Calculated properties

With HSE06, we obtain for the complex formed by a substitutional Bi impurity and a substitutional Au impurity (BiSi–AuSi) in diamond cubic Si (Fd-3m, no. 227) (charge +1, spin 3/2, about C3v symmetry, nucleus: Au with 3 Si at 2.41 Å and 1 Bi at 2.75 Å, part of the defect and with the most spin) (remark: transition-metal guests' couplings missed their lab check; the ground state is unsure; the orbital term is left out, and may be large) an A_iso(¹⁹⁷Au) of 15.2 MHz and an axial hyperfine constant b of the ¹⁹⁷Au nucleus (where A∥ = a + 2b) of -4.57 MHz.